First-principles data

According to r2SCAN meta-GGA, B2O3-II has a largest squared coupling factor of the longitudinal thickness mode of 2.5 %, a maximum longitudinal piezoelectric strain coefficient of 2.1 pC/N, a largest e33 over all crystal orientations of 0.75 C/m2, a maximum e31,f of 0.90 C/m2, a g33,max of 36.1 mV m/N and a maximum energy harvesting figure of merit e31,f²/ε of 14.3 GPa.

According to phonons at Γ and the response to a field (r²SCAN), CuZnAuSiTe4 in I-4 (temperature: 300, bands: hse06, carriers: electrons, doping: 19) has a static permittivity entered in the AMSET transport calculation of 15.1 and a polar phonon effective energy ħω_eff of 15 meV.

At the r2SCAN meta-GGA level, cubic potassium strontium iodide K6SrI8 in Fm-3m, No. 225 shows a net magnetic moment μ of 0.00 μB per atom.

At the r2SCAN meta-GGA level, the orthorhombic nickel chromium tungsten oxide Ni2CrWO8 (101) surface in Pmmn, No. 59 shows an ionization potential (IP) of 7.20 eV.

According to HSE06 hybrid DFT, monoclinic Cd2SbAs in P21/c, No. 14 has a computed band-gap energy of 0.23 eV.

According to r2SCAN meta-GGA, tetragonal strontium titanium niobium oxide Sr4TiNb3O12 in P4/mmm, No. 123 has a bulk modulus B of 188 GPa.

According to r2SCAN meta-GGA, the hexagonal Sc4Zr2Si3B3Se3 (10-10) surface in P-62m, No. 189 has a surface energy per unit area of 1.27 J m-2.

At the DFT (PBEsol) level, triclinic copper niobium oxide CuNb3O8 in P-1, No. 2 shows a ΔHf of -2.40 eV atom⁻¹.

At the rev-vdW-DF2 level, As2Te in P-3m1 shows a density of 6.42 g/cm3, a formation energy ΔEcp relative to the most competing phases of 99 meV atom⁻¹ and a N(EF) of 0.50 per eV per atom.

According to r2SCAN meta-GGA, orthorhombic KB3Se5 in Pna21, No. 33 has a density of 3.56 g/cm3, a formation energy ΔEcp relative to the most competing phases of 66 meV atom⁻¹ and a cohesive energy Ec of 3.97 eV atom⁻¹.

According to HSE06 hybrid DFT, monoclinic LiAl4O5(OH)3 in Cm, No. 8 has a computed band-gap energy of 7.69 eV.

According to vdW-DF-cx, orthorhombic lead platinum selenide PbPtSe3 in Pnma, No. 62 has an average volume per atom of 22.9 Å³/atom.

According to r2SCAN meta-GGA, orthorhombic lithium aluminum phosphide Li3AlP2 in Cmce, No. 64 has a density of 1.86 g/cm3 and a cohesive energy Ec of 3.38 eV atom⁻¹. In experiments on Li3AlP2 (orthorhombic CaF2 superstructure, Ibca), the density is 1.9 g/cm³ (pycnometry).

At the r2SCAN meta-GGA level, monoclinic BeSnSiO5 in P21/m, No. 11 shows an average volume per atom of 11.7 Å³/atom.

At the r²SCAN's bands fitted to HSE06's (with spin-orbit coupling) level, monoclinic Te8S in C2, No. 5 (temperature: 300, bands: hse06, carriers: electrons, doping: 19) shows an Eg used (HSE06+SOC) of 0.67 eV.

At the r2SCAN meta-GGA level, triclinic calcium bismuth oxide CaBi2O4 in P1, No. 1 shows an average volume per atom of 17.2 Å³/atom.